Compound  Functional  Remark  Adatom adsorption energy E_ads (gas-phase atom as zero, negative if bound) [eV]
a single Co adatom on Cu(111) with Cr in a quarter of its top layer  GGA-PBEsol  the same calculation in r2SCAN+rVV10 missed its lab check on metal adatoms; the program warned about an electronic state; functionals disagree on its spin; the added element's arrangement is assumed  -3.726
single Mo atom adsorbed on a pseudomorphic Ru bilayer on Pt(111)  RPBE  the same calculation in r2SCAN+rVV10 missed its lab check on metal adatoms; the added element's arrangement is assumed  -4.644
Al/Mo(110) (single adatom, 1.5% biaxial tensile strain)  GGA-PBEsol  the same calculation in r2SCAN+rVV10 missed its lab check on metal adatoms  -4.254
lone W adatom on the Cr-alloyed Ru(0001) surface, with Cr in 25% of top-layer sites  GGA-PBEsol  the same calculation in r2SCAN+rVV10 missed its lab check on metal adatoms; the added element's arrangement is assumed  -7.737
a single Al adatom on Au(111) under 3% of biaxial compression  RPBE  the same calculation in r2SCAN+rVV10 missed its lab check on metal adatoms  -3.022
single Ir adatom on graphene with its in-plane lattice constant expanded by 1.5% in both directions  r2SCAN+rVV10  this method missed its lab check on metal adatoms  -1.298